Calculated properties

Within r2SCAN, a Zn atom (with a share of the trapped electrons; neighbours O at 1.94, 2.04 and 2.21 Å; nearest metal Ga at 2.51 Å; 1.56 Å from the defect) at an O vacancy (charge 0; the missing O was bonded to 1 Ga and 3 Zn; nearest metals Zn at 1.6 Å, Ga at 1.7 Å, Zn at 2.3 Å, Zn at 2.5 Å and In at 3.2 Å) in amorphous In-Ga-Zn oxide (In:Ga:Zn = 3:2:1) (remark: such values missed their lab check; a learned potential made the glass; the sign means little, as η is near 1) is found to have a ⁶⁷Zn quadrupole coupling constant (C_Q) of 20.7 MHz and a quadrupole asymmetry parameter η of 0.90.

Within DD-PBE0 on HSE06 geometries, a La dopant on a Zr site neighboring a Ta dopant on a Zr site in m-ZrO2 (charge +1, spin 1/2, about C1 symmetry, nucleus: Ta with 7 O at 1.90 to 2.33 Å, part of the defect, 2.12 Å from the atom with the most spin) (remark: a lower, rearranged state exists) is found to have a net spin within the atom's Voronoi cell of -0.020 electrons.

Interstitial W in monoclinic HfO2 (P21/c) (net spin 0 μB at charge +2 and 1 μB at charge +1) was studied in r2SCAN (remark: the carrier changes its orbital on the way; such barriers missed their lab check, and real ones can be far lower), where its nonradiative electron capture barrier in the Marcus approximation, charge state +2 before capture equals 0.01 eV.

a shorted capacitor of polar (Pca21) Hf0.5Zr0.5O2 (001) between W(110) electrodes (8 cation planes thick, ordered alloy, bcc W strained to fit the film, abrupt single-domain model, polarization counted from cubic fluorite, with Zr in place of all the outermost cations at its top interface, at the bottom electrode) was studied in PBEsol on r2SCAN+rVV10 geometries (remark: the same calculation in r2SCAN+rVV10 missed its lab check; includes any change in the interface's bonding), where its n-type SBH difference between polarization states (away from minus toward the electrode) equals -0.44 eV.

interstitial hydrogen in amorphous indium yttrium oxide (In:Y = 5:1) was studied in HISS (remark: a learned potential made the glass; leaves out levels buried in the valence band), where its standard deviation across sites of the occupied Kohn–Sham hydrogen level, in the -1 charge state equals 0.17 eV.

Bi diffusion via vacancies in zirconium nitride (ZrN) (Fm-3m) (on the N sublattice, in a pair with one N vacancy) was studied in optB86b-vdW on r2SCAN geometries (remark: not checked against measurements), where its binding energy of the solute–vacancy pair (positive values mean binding) equals 0.22 eV.

Within r2SCAN+rVV10//rev-vdW-DF2, the reaction Zn(C2H5)2(g) + 1/2 [NiCl2]2(g) → Ni(s) + ZnCl2(g) + C2H4(g) + C2H6(g) (remark: this method missed its lab check, putting depositions too far uphill) is found to have a ΔE_rxn (electronic) of -2.05 eV, a free energy of reaction, ΔG_r, at 200 °C and a partial pressure of 1 bar for each gas of -2.81 eV, a free energy of reaction, ΔG_r, at 300 °C and a partial pressure of 1 bar for each gas of -2.96 eV and a free energy of reaction, ΔG_r, at 400 °C and a partial pressure of 1 bar for each gas of -3.10 eV.

Within HSE06 ΔSCF on r2SCAN+rVV10 geometries, a Co atom (in a molecule with no bond to the surface; bonded to 7 C) of intact adsorbed CoCp(CO)2 on amorphous InGaZnO4 with 6.9 OH per nm² (coverage 0.86 per nm²) (remark: not checked against measurements; one small patch, and a learned potential made the glass; the surface is metastable, as it has a lower form; less sure for a transition metal in a compound) is found to have a core-level cobalt 2p3/2 binding-energy shift relative to Co bonded to 7 C in gaseous CoCp(CO)2 of -0.28 eV.

Ga-on-As defect near the interface of Al2O3 on an As-terminated GaAs(001) substrate (1.5 Å into the GaAs from interface 2, the lower As-terminated (001) face of GaAs against Al2O3, at a site bonded to 1 Al + 1 As + 2 Ga) was studied in HSE06 (remark: one site in one model; includes a wider rearrangement of the stack; this method missed its lab check; includes rebonding), where its position of the vertical -1 → 0 level above the top of the valence band of GaAs equals 0.22 eV, its Franck-Condon relaxation energy in charge state 0 after the vertical transition from -1 equals 0.46 eV and its offset ΔQ of the potential energy minima in the configuration coordinate diagram, 0/-1 equals 18.0 amu^½ Å.

wurtzite ZnO with S on 8.33% of the anion sites (stress-free, Zn48O44S4 cell) was studied in PBEsol (remark: not checked against measurements), where its v_L along c at constant D equals 6.33 km/s.

Pt in an interstitial position in cubic SrTiO3 (Pm-3m) (each chemical potential set to the energy per atom of the pure element) was studied in HSE06 (remark: a lower state may be missing; a hybrid suits this metal reservoir poorly; not checked against measurements), where its defect formation energy E^f for a mid-gap Fermi level equals 2.98 eV, its equilibrium charge state for a mid-gap Fermi level equals 2 e, its charge-state +4 formation energy (E_F at the VB maximum) equals -1.06 eV, its charge-state +3 formation energy (E_F at the VB maximum) equals -0.84 eV and its charge-state +2 formation energy (E_F at the VB maximum) equals -0.35 eV.

Within TASK on r2SCAN geometries, Mg-doped AlSb (F-43m, 6.25% of Al sites substituted, 1.1×10²¹ cm⁻³) (periodic dopant array, charge state q = 0, cell fixed to the undoped r2SCAN+rVV10 lattice, no SOC) (remark: not checked against measurements) is found to have an undoped-host L-valley offset E_L − E_c of 0.373 eV, an energy separation of the Γ valley from the lowest conduction band minimum in the undoped crystal of 0.956 eV and a doping shift ΔE_Γ − ΔE_c of the CB valley at Γ relative to the band edge of 0.025 eV.

Interstitial B in NbSi2 (P6222) (under 1 bar each of B2H6 and H2, if no compound forms) was studied in RPBE on rescaled r2SCAN geometries (remark: not checked against measurements; beyond the dilute limit, so only a formal value), where its common logarithm of the equilibrium B-to-host atom ratio in solid solution at 800 °C equals 0.3.

a free-standing rutile (P42/mnm) TiO2(110) slab with 6 cation layers (2×1 supercell, non-passivated, 1 Mg_Ti and 1 V_O in each 38 Å² cell, dopants placed in the outermost cation layer) was studied in r2SCAN+rVV10 (remark: this method missed its lab check), where its dopant segregation energy referenced to the mid-film site, negative when segregation is favored equals -0.507 eV per Mg.

The reaction I* + H* → HI(g) (recombinative desorption) at the two atoms of one dimer (Ge-I and Sn-H) on 2×1-reconstructed Ge(001), otherwise Cl-terminated (surface supercell of 2.56 nm²) was studied in HSE06-D3(BJ)//r2SCAN+rVV10 with a ωB97M-V cluster correction (remark: r2SCAN+rVV10 missed its lab check on barriers), where its activation energy equals 1.50 eV, its E_b,rev referenced to the adsorbed products equals 0.41 eV and its overall reaction barrier, maximum energy rise from any state to a subsequent state, including product desorption equals 1.94 eV.

the reaction AlH(CH3)2* → AlH(CH3)* + CH3* on Al-terminated Al3Ta(110) precovered with 5.7 I per nm² (1.4 nm² cell) was studied in rev-vdW-DF2 (remark: this method missed its lab check on clean surfaces' barriers; the layer rearranges into a higher form than its reference, and a lower one may exist; only an estimate, as no saddle converged; it binds differently on the clean surface; further bonds break past the saddle), where its ΔΔE_TS (covered − clean, each vs. gas phase) equals 0.03 eV.

The (110) surface of TiSi2 (Cmcm) (C49 structure, axes a < c < b, 17.1 Å slab, relaxed in the 1×1 cell, cut between atomic planes 0.70 Å apart, with Ti outermost on both sides, for the Si atom 1.96 Å below the outermost atom) was studied in r2SCAN (remark: r2SCAN probably overstates the clean faces' magnetism), where its out-of-plane displacement Δz from the bulk site (positive outward) equals 0.02 Å, its in-plane displacement from the bulk position equals 0.03 Å, its QTAIM atomic charge equals -0.48 e and its closest Si–Si separation equals 2.461 Å.

A Ga atom (bonded to 5 O; 3.61 Å from the defect) at an O vacancy (charge +2; the missing O was bonded to 2 Ga and 2 Zn; nearest metals Ga at 2.2 Å, Ga at 2.4 Å, Zn at 2.5 Å, Zn at 2.8 Å and Ga at 3.4 Å) in amorphous gallium zinc oxide with an atomic Ga:Zn ratio of 5:1 was studied in HSE06 on r2SCAN geometries (remark: such values missed their lab check; a learned potential made the glass), where its ⁷¹Ga NMR quadrupolar coupling parameter C_Q equals 18.8 MHz.

InMe3 adsorbed on GaN(10-10), with one OH on each top Ga and one H on each top N (coverage 1.01 × 10¹⁴ cm⁻², molecular state) was studied in HSE06-D3//r2SCAN+rVV10 (remark: not checked against measurements; at best metastable, as a reacted form is lower in r2SCAN+rVV10), where its adsorbate binding energy E_b (more negative = stronger binding) equals -1.07 eV.

Within DD-r2SCAN, a Ti dopant on a Si site in sinoite (Si2N2O) (spin-polarized, total moment 1 μB at charge state -1 and 2 μB at charge state -2) (remark: one charge is never the lowest (negative U); such values missed their lab check) is found to have a luminescence band width at 0 K for capture of a hole by the defect with charge -2 of 0.61 eV.

Within r2SCAN, an O vacancy near the o-HfO2(100)/a-Al2O3 interface (d = 0.1 Å from interface 2 into the orthorhombic HfO2 layer, nearest neighbours 1 Al, 2 Hf) (remark: one site in one model; includes a wider rearrangement of the stack; the same calculation in HSE06 missed its lab check) is found to have a trap energy above the o-HfO2 valence band maximum, 0/-2 transition of 4.62 eV.

Within HSE06 on r2SCAN geometries, an O atom (bonded to 2 In and 2 Zn; 3.01 Å from the defect) at an O vacancy (charge 0; the missing O was bonded to 1 In and 3 Zn; nearest metals Zn at 1.7 Å, Zn at 1.8 Å, In at 2.2 Å, Zn at 2.7 Å and In at 3.0 Å) in amorphous In-Zn oxide (In:Zn = 1:2) (remark: such values missed their lab check; a learned potential made the glass; it may ionize in a larger cell; includes a lasting rearrangement of the glass) is found to have a NQCC C_Q for ¹⁷O of 1.61 MHz.

a near-interfacial V_Si center in an Al2O3-on-Si(001) stack (Al2O3 on the upper Si(001) face, interface 1, 4.6 Å into the Si, site with 4 Si bonds, E_F = E_VBM(Si), μ from Si) was studied in HSE06 (remark: one site in one model; a nearby site is lower; a lower state of another sort isn't counted; not converged with the cell's size; not checked against measurements), where its formation energy of the +1 charge state equals 3.39 eV.

In on the P site in indium phosphide (InP) (charge +1, spin 3/2, about Td symmetry, nucleus: In with 4 P at 2.55 to 2.57 Å, 6.49 Å from the atom with the most spin, mean of 12 alike) was studied in HSE06 (remark: the isotropic part lacks core polarization), where its principal ¹¹⁵In hyperfine coupling constant of smallest magnitude equals 14.8 MHz, its ¹¹⁵In A-tensor principal component (middle in magnitude) equals 15.2 MHz and its ¹¹⁵In hyperfine A-tensor eigenvalue with the largest absolute value equals 22.2 MHz.

Within r2SCAN+rVV10, the reaction F* + H* → HF(g) (recombinative desorption) at facing atoms of two dimer rows (Si-F and Ge-H) on otherwise H-covered Si(001)-2×1 (2.36 nm² cell) (remark: its k-points omit Γ, so the gap may be too wide) is found to have a vacuum-referenced highest occupied level of the unreacted slab of -5.47 eV and a position of the initial slab's lowest empty electronic state relative to E_vac of -3.51 eV.

Within r2SCAN+rVV10, initially bare Rh(100), after adsorbing 0.9 I per nm² (1.15 nm² cell) (remark: its electronic state is in doubt) is found to have a mean net atomic charge (Bader) of added I with 4 Rh neighbors of -0.05 e and a mean I-Rh bond length for added iodine bonded to 4 Rh of 2.693 Å.

Within HSE06, a Be dopant on a Hf site in hafnon (HfSiO4) (remark: a charge may not be stable) is found to have a highest thermodynamically stable charge state of 3 e.

An O atom (bonded to 3 In and 1 Zn; 2.81 Å from the defect) at an O vacancy holding two H (charge 0; as two H on metals; the missing O was bonded to 2 Ga and 1 Zn; nearest metals Zn at 1.7 Å, Ga at 1.9 Å, Ga at 2.1 Å, Ga at 3.1 Å and Zn at 3.3 Å) in a-InGaZnO (In:Ga:Zn = 1:2:1) was studied in LAK on r2SCAN geometries (remark: such values missed their lab check; a learned potential made the glass), where its NQCC C_Q for ¹⁷O equals 2.21 MHz.

the polar Pca2₁ phase of HfO2 with 6.25 cat.% Al and 3.12 cat.% W (σ = 0, single SQS configuration, Hf29Al2WO64) was studied in LDA (remark: not checked against measurements), where its average ion-clamped dielectric constant ε_∞ equals 5.18.

the reaction Ru(cymene)(tmm)* + O* → Ru(cyclo[C(CH(CH3)2)CHCHC(CH2)CHCH])(tmm)* + OH* on Ru(0001) precovered with 7.5 O per nm² (1.59 nm² cell, cymene: p-cymene, tmm: trimethylenemethane) was studied in RPBE//rev-vdW-DF2, where its activation energy E_a (reference: reactants adsorbed separately) equals 1.65 eV.

The band of the umbrella of CH3 bonded to C (mixed with the antisymmetric deformation of CH3 bonded to C; the lower in wavenumber of 2 such; one mode per cell) at the reacting site before the step Et* → CH2=CH2* + H* (earlier: Et is adsorbed alone) on bare Mo(110) (1.1 nm² cell) was studied in r2SCAN+rVV10 (remark: such values missed their lab check in r2SCAN+rVV10), where its harmonic vibrational wavenumber ν̃ equals 1418 cm-1 and its harmonic frequency with H replaced by D equals 1066 cm-1.

Within r2SCAN, a P dopant on a Si site neighboring a Si monovacancy in alpha-quartz SiO2 (P3221) (global-minimum configuration found for each charge state) (remark: depends on the cell's size; the supercell may bias an open shell's anisotropy; not checked against measurements) is found to have a slope of defect formation energy vs. (001) biaxial tensile strain, charge state +1, Fermi level at VBM of -63 meV/%, a lowest slope of formation energy vs. tensile strain among defect orientations, uniaxial stress along [100], charge +1, Fermi level at the valence band maximum of -120 meV/% and a max. dE_f/dε over orientations (uniaxial stress ∥ [100], tensile ε > 0, q = +1, E_F = E_VBM) of 26 meV/%.